MgIn2GeN4 [I-42m], -1.5% biaxial strain in the (100) plane / r²SCAN / lowest zone-center optical phonon frequency (negative if imaginary): 143.6 cm-1
MgSn5 [P-62m], +2.25% uniaxial strain along [0001] / PET-MAD-S 1.6 (machine-learned potential) / lowest zone-center optical phonon frequency (negative if imaginary): -35.01 cm-1
V5Mo [P4/mmm] / HSE / lowest zone-center optical phonon frequency (negative if imaginary): -108.3 cm-1
CaRhCoP2 [I-4m2] / r²SCAN / lowest zone-center optical phonon frequency (negative if imaginary): 146.6 cm-1
Mn2RuAl3 [P4/mmm] / HSE (remark: doubtful) / lowest zone-center optical phonon frequency (negative if imaginary): 123.2 cm-1
ScBa2TaO6 [Amm2] / GGA-PBEsol / lowest zone-center optical phonon frequency (negative if imaginary): 77.79 cm-1 / ⟨ε_∞⟩: 5.070 / average κ_L at room temperature: 5.105 W/mK / orientation-averaged phonon thermal conductivity at room temperature for isotopically pure material: 5.115 W/mK / n_∞ (orientational average): 2.252
HfZrS3Se [Pm] / LDA / lowest zone-center optical phonon frequency (negative if imaginary): 67.54 cm-1
B2AsN [P-4m2], +1.5% biaxial strain in the (001) plane, other dimensions held / GFN1-xTB (tight binding) / lowest zone-center optical phonon frequency (negative if imaginary): 292.1 cm-1
La2Zn2PSbO2 [P4mm], -1.5% uniaxial strain along [100] / GGA-PBEsol / lowest zone-center optical phonon frequency (negative if imaginary): 63.74 cm-1
Cs2MgI4 [I4/mmm] / BLYP / lowest zone-center optical phonon frequency (negative if imaginary): -25.14 cm-1 / ⟨ε_∞⟩: 3.127 / n_∞ (orientational average): 1.768 / signed birefringence (n_ε − n_ω): -0.041
In2PAs [P3m1], +2.4% biaxial strain in the (0001) plane / r²SCAN / lowest zone-center optical phonon frequency (negative if imaginary): 39.35 cm-1
Hf3O [R-3c] / HISS / lowest zone-center optical phonon frequency (negative if imaginary): 101.6 cm-1